r²SCAN+rVV10 gives InVO4 (Cmcm) a G-modulus of 45 GPa and an E of 116 GPa.